DFT results

B on C's site at the Si core of the Lomer edge dislocation in silicon carbide (F-43m, No. 216) (Burgers vector 1/2⟨110⟩, line along ⟨110⟩, glide plane (001), core structure: 5/7 ring, one defect per 12.3 Å of line) was studied in r2SCAN (remark: the crystal between the cell's cores is strongly sheared), where its distance between boron and its closest atom in the bulk, charge -1 equals 1.91 Å and its net charge on the boron atom from Löwdin population analysis, for the bulk defect with total charge -1 equals -1.14 e.